{"compound": "Mn2GaGe", "space_group": "I4mm", "method": "r²SCAN", "interband ε_2 at 3 eV": 16, "interband ε_2 at 5 eV": 11}
{"compound": "AuPd₃La₂Sb₄", "space_group": "P4̄m2, tetragonal", "method": "r²SCAN", "interband ε_2 at 3 eV": 11, "interband ε_2 at 5 eV": 8.0}
{"compound": "Pt₂P", "space_group": "Cmc2₁, orthorhombic", "method": "r²SCAN", "interband ε_2 at 3 eV": 16, "interband ε_2 at 5 eV": 11}
{"compound": "Mn2CoB2", "space_group": "Cmmm", "method": "r²SCAN", "interband ε_2 at 3 eV": 15, "interband ε_2 at 5 eV": 8.4}